With DFT-r2SCAN, we obtain for Sr2Pt4InGa3 (P-4m2) an ε_2 at 0.5 eV excluding the intraband (Drude) term of 79, an ε_2 at 0.75 eV excluding the intraband (Drude) term of 63, an ε_2 at 1 eV excluding the intraband (Drude) term of 36, an ε_2 at 1.25 eV excluding the intraband (Drude) term of 25, an ε_2 at 1.5 eV excluding the intraband (Drude) term of 19 and an ε_2 at 2 eV excluding the intraband (Drude) term of 13.

Calculations on BaMgAlGe₂ (I4̄m2, no. 119) with DFT-r2SCAN yield an ε_2 at 0.5 eV excluding the intraband (Drude) term of 17, an ε_2 at 0.75 eV excluding the intraband (Drude) term of 13, an ε_2 at 1 eV excluding the intraband (Drude) term of 10, an ε_2 at 1.25 eV excluding the intraband (Drude) term of 11, an ε_2 at 1.5 eV excluding the intraband (Drude) term of 13 and an ε_2 at 2 eV excluding the intraband (Drude) term of 16.

With DFT-r2SCAN, we obtain for La₃Ni₃Sb₄ (I4̄3d, no. 220) an ε_2 at 3 eV excluding the intraband (Drude) term of 13 and an ε_2 at 5 eV excluding the intraband (Drude) term of 11.

Calculations on Ag₂Au₄Zn (Cmmm, no. 65) with DFT-r2SCAN yield an ε_2 at 0.5 eV excluding the intraband (Drude) term of 69, an ε_2 at 0.75 eV excluding the intraband (Drude) term of 44, an ε_2 at 1 eV excluding the intraband (Drude) term of 26, an ε_2 at 1.25 eV excluding the intraband (Drude) term of 16, an ε_2 at 1.5 eV excluding the intraband (Drude) term of 13 and an ε_2 at 2 eV excluding the intraband (Drude) term of 3.9.

With DFT-r2SCAN, we obtain for TaNb3Ga2B2 (P3m1) an ε_2 at 3 eV excluding the intraband (Drude) term of 17 and an ε_2 at 5 eV excluding the intraband (Drude) term of 10.

With r2SCAN+rVV10, we obtain for La₄IrSe₃ (Cmmm, no. 65) an ε_2 at 0.5 eV excluding the intraband (Drude) term of 36, an ε_2 at 0.75 eV excluding the intraband (Drude) term of 13, an ε_2 at 1 eV excluding the intraband (Drude) term of 7.0, an ε_2 at 1.25 eV excluding the intraband (Drude) term of 5.1, an ε_2 at 1.5 eV excluding the intraband (Drude) term of 5.5 and an ε_2 at 2 eV excluding the intraband (Drude) term of 3.6.

With DFT-r2SCAN, we obtain for ScCuZn₄ (Pmma, no. 51) an ε_2 at 0.5 eV excluding the intraband (Drude) term of 72, an ε_2 at 0.75 eV excluding the intraband (Drude) term of 39, an ε_2 at 1 eV excluding the intraband (Drude) term of 27, an ε_2 at 1.25 eV excluding the intraband (Drude) term of 22, an ε_2 at 1.5 eV excluding the intraband (Drude) term of 27 and an ε_2 at 2 eV excluding the intraband (Drude) term of 22.

With r2SCAN+rVV10, we obtain for CsYAuTe₃ (Cmcm, no. 63) an ε_2 at 0.5 eV excluding the intraband (Drude) term of 17, an ε_2 at 0.75 eV excluding the intraband (Drude) term of 8.2, an ε_2 at 1 eV excluding the intraband (Drude) term of 4.2, an ε_2 at 1.25 eV excluding the intraband (Drude) term of 3.8, an ε_2 at 1.5 eV excluding the intraband (Drude) term of 1.6 and an ε_2 at 2 eV excluding the intraband (Drude) term of 1.3.

Calculations on Mg₆Ga₂N (Fm3̄m, no. 225) with DFT-r2SCAN yield an ε_2 at 3 eV excluding the intraband (Drude) term of 17 and an ε_2 at 5 eV excluding the intraband (Drude) term of 3.7.

With DFT-r2SCAN, we obtain for Zr₆Sb₂P (P6̄2m, no. 189) an ε_2 at 0.5 eV excluding the intraband (Drude) term of 36, an ε_2 at 0.75 eV excluding the intraband (Drude) term of 36, an ε_2 at 1 eV excluding the intraband (Drude) term of 32, an ε_2 at 1.25 eV excluding the intraband (Drude) term of 35, an ε_2 at 1.5 eV excluding the intraband (Drude) term of 36 and an ε_2 at 2 eV excluding the intraband (Drude) term of 25.

With DFT-r2SCAN, we obtain for NbNi₆Ge (P6̄m2, no. 187) an ε_2 at 0.5 eV excluding the intraband (Drude) term of 34, an ε_2 at 0.75 eV excluding the intraband (Drude) term of 51, an ε_2 at 1 eV excluding the intraband (Drude) term of 51, an ε_2 at 1.25 eV excluding the intraband (Drude) term of 30, an ε_2 at 1.5 eV excluding the intraband (Drude) term of 39 and an ε_2 at 2 eV excluding the intraband (Drude) term of 39.

With DFT-r2SCAN, we obtain for Ca₆RhAu₂ (P6̄2m, no. 189) an ε_2 at 0.5 eV excluding the intraband (Drude) term of 55, an ε_2 at 0.75 eV excluding the intraband (Drude) term of 45, an ε_2 at 1 eV excluding the intraband (Drude) term of 42, an ε_2 at 1.25 eV excluding the intraband (Drude) term of 25, an ε_2 at 1.5 eV excluding the intraband (Drude) term of 20 and an ε_2 at 2 eV excluding the intraband (Drude) term of 12.